When ScSnMoO6 (No. 102) is calculated with r2SCAN+U, the bulk modulus is 213 GPa.
When C6H8N2O3 (No. 2) is calculated with r2SCAN+rVV10, the electron density of states mass is 7.5 m_e, the effective density of conduction states at 300 K is 5.2e+20 per cm³, the distance to the next conduction band is 0.07 eV, the hole mass is 3.8 m_e, the hole density of states mass is 5.7 m_e and the effective density of valence states at 300 K is 3.4e+20 per cm³.
When ScNiCu2 (No. 139) is calculated with r²SCAN, the mean interband ε2 from 800 to 2500 nm is 12.
When Rb4Au2O (No. 139) is calculated with HSE, the calculated least direct gap is 1.39 eV, the calculated band gap with spin-orbit coupling is 1.25 eV and the calculated least direct gap with spin-orbit coupling is 1.34 eV.
When ScAuGa (No. 187) is calculated with r²SCAN (remark: metallic, and in good metals electrons carry most of the heat), the bulk over shear modulus is 2.10, the longitudinal sound speed is 4.40 km/s, the transverse sound speed is 2.37 km/s, the mean sound speed is 2.65 km/s, the Debye temperature is 299 K and the minimum lattice thermal conductivity is 0.73 W/(m K).
We ran r²SCAN on Rb2K4AuO (No. 1) and found that its states at the Fermi level is 0.40 per eV per atom.
When KBaBi (No. 194) is calculated with r2SCAN+rVV10, the energy of formation is -0.94 eV/atom.
We ran r²SCAN on BaAg3Ga2 (No. 63) and found that its width of hyperbolic range is 0.00 eV and its mean interband ε2 from 800 to 2500 nm is 41.